Calculated properties

Crystal	Space group	System	Theory	Remark	Result
4H-SiC	P63mc	Se on C's site, 4H polytype, hexagonal (h) C site, charge +2, no free-carrier scattering, 1e20 defects/cm³	PBEsol (partly with r2SCAN force constants) + T-matrix and Boltzmann transport	the same calculation in r2SCAN missed its lab check on dopants that give free carriers	average phonon-defect scattering rate at 2 THz due to the mass difference only 0.56 ns⁻¹; average phonon-defect scattering rate at 3 THz due to the mass difference only 3.7 ns⁻¹; average phonon-defect scattering rate at 4 THz due to the mass difference only 19 ns⁻¹; average phonon-defect scattering rate at 6 THz due to the mass difference only 270 ns⁻¹; average phonon-defect scattering rate at 8 THz due to the mass difference only 85 ns⁻¹; average phonon-defect scattering rate at 12 THz due to the mass difference only 69 ns⁻¹
zinc-blende InP	F-43m, No. 216	indium-site tin, q = +1, n_def = 1 × 10²⁰ cm⁻³, no scattering by free carriers	HSE06 (partly with r2SCAN force constants) + T-matrix and Boltzmann transport	the same calculation in r2SCAN missed its lab check on dopants that give free carriers	average phonon-defect scattering rate at 0.5 THz due to the mass difference only 5.4e-05 ns⁻¹; average phonon-defect scattering rate at 1 THz due to the mass difference only 0.0012 ns⁻¹; average phonon-defect scattering rate at 1.5 THz due to the mass difference only 0.013 ns⁻¹; average phonon-defect scattering rate at 2 THz due to the mass difference only 0.12 ns⁻¹; average phonon-defect scattering rate at 3 THz due to the mass difference only 0.14 ns⁻¹
rutile SnO2	-	tin-site indium, q = -1, n_def = 1 × 10²⁰ cm⁻³, no scattering by free carriers	HSE06 (partly with r2SCAN force constants) + T-matrix and Boltzmann transport	the same calculation in r2SCAN missed its lab check on dopants that give free carriers	average phonon-defect scattering rate at 1.5 THz due to the mass difference only 0.00092 ns⁻¹; average phonon-defect scattering rate at 2 THz due to the mass difference only 0.0035 ns⁻¹; average phonon-defect scattering rate at 3 THz due to the mass difference only 0.031 ns⁻¹; average phonon-defect scattering rate at 4 THz due to the mass difference only 0.17 ns⁻¹; average phonon-defect scattering rate at 6 THz due to the mass difference only 0.18 ns⁻¹; average phonon-defect scattering rate at 8 THz due to the mass difference only 0.098 ns⁻¹
α-Al2O3	-	aluminum-site magnesium, q = -1, n_def = 1 × 10²⁰ cm⁻³, no scattering by free carriers	PBEsol (partly with r2SCAN force constants) + T-matrix and Boltzmann transport	the same calculation in r2SCAN missed its lab check on dopants that give free carriers	average phonon-defect scattering rate at 2 THz due to the mass difference only 0.00079 ns⁻¹; average phonon-defect scattering rate at 3 THz due to the mass difference only 0.0043 ns⁻¹; average phonon-defect scattering rate at 4 THz due to the mass difference only 0.015 ns⁻¹; average phonon-defect scattering rate at 6 THz due to the mass difference only 0.12 ns⁻¹; average phonon-defect scattering rate at 8 THz due to the mass difference only 0.70 ns⁻¹; average phonon-defect scattering rate at 12 THz due to the mass difference only 1.3 ns⁻¹